DFT results

hydroxylated (1̄11) surface of monoclinic ZrO₂ with 4.5 bridging OH groups per nm², C atom (bonded to H and 2 C) of intact adsorbed hexafluoroacetylacetone (enol), adsorption density 0.75 nm⁻²
functional: r²SCAN ΔSCF on r²SCAN+rVV10 geometries
remark: not checked against measurements; at best metastable, as a reacted form is lower; a bond of the surface opens
C 1s CLS (ref. C bonded to H and 2 C in Hhfac gas): -2.16 eV
initial-state part of the C 1s shift (relative to C bonded to H and 2 C in gaseous Hhfac): -0.88 eV
final-state (screening) part of the C 1s shift (relative to C bonded to H and 2 C in gaseous Hhfac): -1.28 eV

gas-phase dissociative electron attachment e⁻ + MeOH → CH3⁻ + OH, parent molecule: methanol
functional: PBE0-D3(BJ)//ωB97X-D3(BJ)
remark: not checked against measurements
thermochemical onset at 0 K: 3.88 eV

amorphous-phase HfO₂, reaction Hf-O + CH3OH → Hf-OCH3 + H-O of one molecule with one Hf-O bond, a single bond of length 2.4 Å selected for low TS energy, target Hf bound to 6 O, departing O bound to 4 Hf at 88°, 122° and 132° from the bond
functional: r²SCAN+rVV10
remark: a learned potential made the glass; other bonds change too
zero-point contribution to the precursor-state energy (referenced to the gas-phase molecule and pristine glass): 0.13 eV

conversion of adsorbed CHCHCCCH₂CHC and adsorbed oxygen into adsorbed CCHCH₂CCCHC and adsorbed OH on Ir(111)
functional: RPBE//rev-vdW-DF2
remark: a much lower path may exist
E_act vs. separately adsorbed reactants: 1.72 eV

MoSSe monolayer stacked on a WSe₂ monolayer in the AbA BaB configuration with its S-Mo-Se planes running upward, registry given bottom first, anions in caps, strained to a shared lattice constant a
functional: rev-vdW-DF2 in Quantum ESPRESSO on VASP's geometries
remark: not checked against measurements; a Janus layer's step is sensitive to this code's pseudopotentials
electrostatic potential offset between vacuum plateaus (top minus bottom): 539.1 mV

amorphous InGaZnO_x (In/Ga/Zn molar ratio 1/1/2), O atom (neighbours Ga at 1.80 Å (which has 4 O), Zn at 1.87 Å (4 O), Zn at 1.96 Å (3 O); 2.47 Å from the defect) at an O vacancy holding one H (charge +1; as H on metal; the missing O was bonded to 1 In, 1 Ga and 2 Zn; nearest metals In at 2.0 Å, Zn at 2.3 Å, Zn at 2.4 Å, Ga at 2.7 Å and Zn at 3.5 Å)
functional: LAK on r²SCAN geometries
remark: such values missed their lab check; a learned potential made the glass; includes a lasting rearrangement of the glass
¹⁷O quadrupolar coupling constant C_Q: 4.64 MHz
electric field gradient asymmetry parameter: 0.44

arsenic dangling bond backed by two gallium atoms in the vicinity of the interface of Al₂O₃ with arsenic-terminated GaAs(001), 0.7 Å into the GaAs from interface 1, the upper As-terminated (001) face of GaAs against Al2O3, total charge 0, reaction: among the atoms of As• + HF, a step that breaks As-As, O-Al and F-H and forms As-H, As-As and Al-F
functional: HISS
remark: one path at one site in one model; a more direct path may be much lower; an end point may not be fully relaxed; may include a change elsewhere in the stack; not checked against measurements
E_TS − E_IS: 0.37 eV

rhodium (space group Fm3̄m), freestanding 3.08 nm (111) film, 14 atomic layers thick, [101̄] transport direction, T = 300 K
functional: r²SCAN
remark: not checked against measurements; magnetic here, unlike the bulk, perhaps spuriously; functionals differ widely on its moments
width-normalized ballistic conductance: 72.6 G₀/nm
ballistic conductance per unit cross-sectional area: 1.83 ×10¹⁵ S/m²
ballistic conductance per area normalized to the bulk value: 0.791
conductivity normalised by its bulk value at the same constant τ: 0.652
ratio of majority-spin to total ballistic conductance: 49 %

distorted cubic TaN(100) without adsorbates, S atom (in F2S; bonded to 2 F, and to Ta of the surface) of reacted SF6 (split into F2S (on Ta) and 4 × F (on Ta)), adsorption density 0.65 nm⁻²
functional: PBEsol ΔSCF on r²SCAN+rVV10 geometries
remark: not checked against measurements; the thin slab distorts; the surface is metastable, as it has a lower form; the slab is probably too thin, so it may be 0.4 eV off; other products may be lower
S 2p3/2 binding energy shift relative to S bonded to 6 F in gas-phase SF₆, with the work function of the adsorbate-free surface added: -10.73 eV

reaction SiC* → C* + Si* on Si-terminated Mo3Si(110)
functional: harmonic transition-state theory on optB88-vdW//rev-vdW-DF2
remark: the same calculation in rev-vdW-DF2 missed its lab check on barriers
log10 k_fwd (s⁻¹) at 200 °C: 3.4
log10 k_fwd (s⁻¹) at 300 °C: 5.1
log10 k_fwd (s⁻¹) at 400 °C: 6.2
log10 k_b (s⁻¹ per site, unit coverages) at 300 °C: 9.1

sinoite (disilicon dinitride oxide), P–H defect pair (P_{Si}–Hᵢ), charge 0, atom: P with 1 H at 1.42 Å, 1 O at 1.61 Å and 3 N at 1.69 to 1.89 Å, part of the defect
functional: r²SCAN ΔSCF
remark: such values missed their lab check, which had only other elements
P 2p BE shift referenced to the phosphorus-on-silicon defect with charge +1: -1.81 eV
initial-state term of ΔE_B(P 2p) (reference: P on the Si site, defect charge +1): -1.62 eV
P 2p XPS shift due to final-state effects (referenced to phosphorus substituting for silicon in the +1 charge state): -0.19 eV

free-standing wurtzite (P6_3mc) GaN(101̄0) slab with 6 cation layers, 2×1 lateral supercell (A = 33 Å²), top and bottom surfaces each carrying 3 H₂O
functional: r²SCAN+rVV10
remark: the same calculation in HSE06 missed its lab check; some molecules are loosely bound and turn easily; sensitive to the arrangement of H; the k-mesh can miss a band edge
ionization energy (IE) from the bulk VBM to the mean vacuum level of the two faces: 6.33 eV

gaseous TiOI, name: iodooxotitanium
functional: r²SCAN-D4//ωB97X-D3(BJ)
remark: not checked against measurements
ionization energy without geometry relaxation: 8.14 eV
adiabatic ionisation potential (AIP): 7.69 eV
adiabatic EA: 1.72 eV

amorphous InGaZnO_x (In/Ga/Zn molar ratio 3/1/2), O atom (bonded to 1 In and 3 Zn; 3.05 Å from the defect) at interstitial H (charge -1; as a hydroxyl; nearest metals Zn at 2.2 Å, In at 2.4 Å, In at 2.6 Å, In at 2.7 Å and Ga at 3.0 Å)
functional: r²SCAN
remark: such values missed their lab check; a learned potential made the glass; metals trap two of the electrons, and in HSE06 such forms are almost never as stable as charge +1
¹⁷O quadrupolar coupling constant C_Q: -1.65 MHz
electric field gradient asymmetry parameter: 0.48

β-Si3N4(0001) with 6.0 NH2 and 6.0 NH per nm², etch step (*N)2(*NH)SiBr + HF(g) → (*N)2(*NH)SiF + HBr(g) (HF replacing Br), 1.50 nm² cell
functional: transition-state theory on r²SCAN+rVV10
remark: this method missed its lab check on barriers
log10 of the reaction rate per free site in s⁻¹ from the gas phase at 1 Torr and 250 °C: -4.0
log10 of the reaction rate per free site in s⁻¹ from the gas phase at 1 Torr and 600 °C: -1.0
log₁₀ of the surface reaction rate constant k (s⁻¹) from the adsorbed state at 25 °C: -11.7
log₁₀ of the surface reaction rate constant k (s⁻¹) from the adsorbed state at 250 °C: -0.9
log₁₀ of the surface reaction rate constant k (s⁻¹) from the adsorbed state at 600 °C: 5.0

CaAu intermetallic (space group Cmcm), geometry optimized at the r²SCAN level, axis convention a < c < b
functional: LAK
ballistic conductance per unit area across the (111) plane: 0.555 ×10¹⁵ S/m²